Simulation summary

vdW-DF3-opt1 run on LaRhH6 (R-3m) finished: calculated minimum direct band gap = 2.200 eV